transition-state theory on optB88-vdW//r2SCAN+rVV10 (no better than guessing on published processes) predicts that the initial uptake of MoOCl4 after the inhibitor trimethoxy(propyl)silane (100 Pa; a layer with a one-molecule gap in each cell wherever it stays) on bare TiN(100) versus amorphous SiO2 with 4.1 OH per nm² (precursor at 10 Pa) (remark: r2SCAN+rVV10 missed its lab check on sticking probabilities; first steps on ideal surfaces, not a film's selectivity; one patch of a glass that a learned potential made; the slab has a lower form; this approach missed its lab check on selectivity; uptake on TiN(100) may be too high) has a lg of the uptake rate on TiN(100) relative to that on SiO2, at 250 °C of 1.5, a lg of the uptake rate on TiN(100) relative to that on SiO2, at 400 °C of 2.2 and a lg of the uptake rate on TiN(100) relative to that on SiO2, at 550 °C of 2.4.